First-principles data

formula & system & method & remark & result \\
\hline
SiMe2Cl2 adsorbed on Ru(0001), with a quarter layer of O in hcp hollows (2×2) & coverage 0.99 per nm², intact & r2SCAN+rVV10 & at best metastable, as a reacted form is lower in r2SCAN+rVV10 & adsorbate net charge from Bader analysis 0.06 e; ΔWF on adsorption -0.57 eV \\
CHF$_3$ on amorphous SiO$_2$ with 4.1 OH/nm² & coverage 0.69 per nm², intact & r2SCAN+rVV10 & one small patch, and a learned potential made the glass; the surface is metastable, as it has a lower form & adsorbate net charge from Bader analysis -0.02 e; E$_{vac}$(after adsorption) − E$_{vac}$(before adsorption) -0.10 eV \\
cyclo[C(CH$_2$CH$_3$)CH$_2$CH$_2$CH$_2$CH$_2$CH$_2$](ads) on Mo(110) & - & rev-vdW-DF2 & - & q$_{ads}$ (Bader) -0.42 e; adsorbate-induced work function change, one adsorbate per 1.12 nm² -1.11 eV; ω$_{max}$ of the adsorbate (harmonic) 3004 cm⁻¹ \\
B2 adsorbed on Rh(211) & - & rev-vdW-DF2 & - & q$_{ads}$ (Bader) 0.26 e; adsorbate-induced work function change, one adsorbate per 1.07 nm² 0.10 eV; ω$_{max}$ of the adsorbate (harmonic) 578 cm⁻¹ \\
pyrrole adsorbed on Ir(111), with a quarter layer of O in fcc hollows (2×2) & coverage 0.98 per nm², intact & r2SCAN+rVV10 & a bond of the surface opens & adsorbate net charge from Bader analysis 0.65 e; ΔWF on adsorption -1.13 eV \\